## dissociative electron capture by gaseous WF4Cl2 to give WF4Cl⁻ and atomic chlorine
B2GP-PLYP-D3(BJ)//ωB97X-D3(BJ) results
remark: not checked against measurements
reaction threshold energy from thermochemistry at 0 K: 0.47 eV

## e + MnBr(CO)3 → CO + MnBr(CO)2+ + 2e (dissociative ionization, gas phase)
r2SCAN-D4//ωB97X-D3(BJ) results
remark: not checked against measurements
reaction threshold energy from thermochemistry at 0 K: 9.13 eV

## dissociative electron capture by gaseous MoHF to give MoH⁻ and atomic fluorine
ωB97M-V//ωB97X-D3(BJ) results
remark: not checked against measurements; a ground state's spin is unsure
reaction threshold energy from thermochemistry at 0 K: 4.56 eV

## the gas-phase dissociative ionization e⁻ + CrBr2 → CrBr + Br⁺ + 2 e⁻
ωB97M-V//ωB97X-D3(BJ) results
remark: not checked against measurements
reaction threshold energy from thermochemistry at 0 K: 14.80 eV

## the gas-phase dissociative ionization e⁻ + Ru(allyl)(CO)3 → Ru(CO)3⁺ + allyl + 2 e⁻
r2SCAN-D4//ωB97X-D3(BJ) results
remark: not checked against measurements
reaction threshold energy from thermochemistry at 0 K: 10.21 eV

## gas-phase dissociative ionization e⁻ + Ru(CO)4(NCMe) → Ru(CO)4 + MeCN⁺ + 2 e⁻, NCMe: acetonitrile
r2SCAN-D4//ωB97X-D3(BJ) results
remark: not checked against measurements
reaction threshold energy from thermochemistry at 0 K: 12.62 eV

## gas-phase electron-impact dissociative ionization TaF2Cl3 + e⁻ → F⁺ + TaFCl3 + 2e⁻
ωB97M-V//ωB97X-D3(BJ) results
remark: not checked against measurements
reaction threshold energy from thermochemistry at 0 K: 22.94 eV

## gas-phase dissociative ionization e⁻ + SiH2(OEt)2 → SiH(OEt)2 + H⁺ + 2 e⁻
r2SCAN-D4//ωB97X-D3(BJ) results
remark: not checked against measurements
reaction threshold energy from thermochemistry at 0 K: 17.42 eV

## electron-impact fragmentation of C2F5Cl gas into the cation CF2ClCF2⁺ and the atomic anion F⁻, parent molecule: chloropentafluoroethane
r2SCAN-D4//ωB97X-D3(BJ) results
remark: not checked against measurements
reaction threshold energy from thermochemistry at 0 K: 10.79 eV

## gas-phase ion-pair formation e⁻ + Se(NEtMe)(OH) → Se(NEtMe)⁺ + OH⁻ + e⁻
ωB97M-V//ωB97X-D3(BJ) results
remark: not checked against measurements
reaction threshold energy from thermochemistry at 0 K: 8.49 eV

## gas-phase ion-pair formation e⁻ + Si(iPr)4 → Si(iPr)3⁺ + iPr⁻ + e⁻
B2GP-PLYP-D3(BJ)//ωB97X-D3(BJ) results
remark: not checked against measurements
reaction threshold energy from thermochemistry at 0 K: 9.63 eV

## dissociative electron attachment to gas-phase RuH(CO)3 producing RuH(CO)2⁻ and CO
r2SCAN-D4//ωB97X-D3(BJ) results
remark: not checked against measurements
reaction threshold energy from thermochemistry at 0 K: -0.02 eV

## electron-impact fragmentation of CrH2 gas into the cation CrH⁺ and the atomic anion H⁻
B2GP-PLYP-D3(BJ)//ωB97X-D3(BJ) results
remark: not checked against measurements
reaction threshold energy from thermochemistry at 0 K: 9.04 eV

## EI fragmentation SnF3(NH2) + e⁻ → [NH2]⁺ + SnF3 + 2e⁻ (gas phase)
CCSD(T)//ωB97X-D3(BJ) results
remark: not checked against measurements
reaction threshold energy from thermochemistry at 0 K: 14.35 eV

## gas-phase dissociative electron attachment e⁻ + Pt(acac)2 → Pt(acac) + acac⁻, acac: acetylacetonato
B2GP-PLYP-D3(BJ)//ωB97X-D3(BJ) results
remark: not checked against measurements
reaction threshold energy from thermochemistry at 0 K: 2.22 eV

## gas-phase dissociative ionization e⁻ + TiCl(OMe)3 → TiCl(OMe)2⁺ + OCH3 + 2 e⁻
B2GP-PLYP-D3(BJ)//ωB97X-D3(BJ) results
remark: not checked against measurements
reaction threshold energy from thermochemistry at 0 K: 11.31 eV